Simulation summary

wurtzite aluminium nitride, point defect Al(i)^{0}, 36-atom host supercell by DFT (r2SCAN) => highest spin moment of any atom 0.049 μ_B
Al6AsP4Sb (space group Cm), (010) face, 17.9 Å thin film by PBE0@PBE => E_vac − E_CBM 3.98 eV
L12 Fe3Ge, (111) face, 10.5 Å thin film by WC (remark: doubtful: it includes the strain energy of another functional's geometry) => surface energy per unit area 1.85 J m⁻²
O3-sodium chromium oxide (space group R-3m), point defect S(O), 1 in every 14 substituted by PBE+U (remark: not the ground state) => calculated maximum gap around the Fermi energy 2.744 eV, calculated HOMO-LUMO energy gap ΔEHL 2.744 eV
AlCu3 (space group P2_1/m) by EAM (force field) => cell volume per atom 12.4 A^3/atom
Ge2Sc2Se2Te3 (space group Cm), (010) surface, 8.5 Å film by DFT (PBE) => calculated electronic band gap 0.92 eV
MoN2Ti (space group P-3m1) by DFT (PBE) => E_form -1.04 eV per atom
ZnSnSb2 (space group I-42d), Ag substituting for Zn, 10% Ag by DFT (r2SCAN) => length of lattice vector a 6.319 Å, c 12.67 Å, mean dopant–neighbour distance over the 4 closest atoms 2.690 Å, ΔV/V (per-atom volumes) 0.198 %
Al2Zn (space group P-3m1), point defect Si(Al) (next to 12 Al), 1 in every 16 substituted by DFT (PBEsol) => DOS within ~0.4 eV of EF 0.361 states/eV per atom
matlockite-type yttrium oxide chloride, point defect Sr(Y), 1 in every 8 substituted by DFT (PBEsol) (remark: doubtful) => net magnetic moment of the simulation cell (spin only) 0.000 μ_B, highest spin moment of any atom 0.000 μ_B
Mg4I3Br5 (space group Cm) by PBE+D3(BJ) => cell volume per atom 29.3 A^3/atom
Zn5S4Te (space group I-4m2), (100) surface, 7.8 Å film by r²SCAN+D3(BJ) (remark: doubtful: it includes the strain energy of another functional's geometry) => surface energy per unit area 0.58 J m⁻²
K2PtC2 (space group P-3m1), (11-20) surface, 10.2 Å film by DFT (r2SCAN) => E_vac − E_CBM 1.49 eV
Ag2Cu2OS (space group Cmm2) by DFT (r2SCAN) => E_form -0.25 eV per atom
C4Nb2TaTi (space group P4mm), (110) face, 8.8 Å thin film by PET-MAD-S 1.6 (machine-learned potential) => surface energy per unit area 1.58 J m⁻²
AuGaLi2 (space group F-43m), (110) face, 6.5 Å thin film by PBE+rVV10L => DOS within ~0.2 eV of EF 0.419 states/eV per atom
As2Hf3S3 (space group P-62m) by optB88-vdW (remark: doubtful: the average over energy may be far from the value at the Fermi level itself, and can even change the other way) => DOS within ~0.4 eV of EF 0.177 states/eV per atom
Na2CrO4 (space group Cmcm), Cd substituting for Na (4-fold site), 1 in 12 by DFT (r2SCAN) => net magnetic moment of the simulation cell (spin only) 1 μ_B, highest spin moment of any atom 0.549 μ_B
BiSb3Se3Te3 (space group Cm), 2D slab, 2-layer-thick film by PBE+D3(BJ) (remark: doubtful) => E_vac − E_CBM 4.91 eV
wurtzite carborundum, (10-10) face, film thickness: 10.7 Å, termination: H by HSE06@PBE => calculated minimum direct band gap 4.035 eV [measured: bulk SiC (cubic, F-43m): smallest direct gap = 6.0 eV (300 K)]
PtS8Zr3 (space group R-3m), point defect O(i)^{0}, 24-atom host supercell by DFT (PBE) => net magnetic moment of the simulation cell (spin only) 1.926 μ_B
MoTe4W (space group Pmn2_1), 2D slab, 2-layer-thick film by PBE+D3(BJ) => ⟨dNN⟩ 2.734 Å, z_max − z_min of the atomic positions 10.97 Å, avg. interlayer spacing 6.823 Å
chalcopyrite magnesium silicon arsenide, (110) face, 8.4 Å thin film by DFT (r2SCAN) => E_vac − E_CBM 4.27 eV
B1 yttrium(III) nitride, (110) face, 6.9 Å thin film by DFT (r2SCAN) => ionization energy 2.94 eV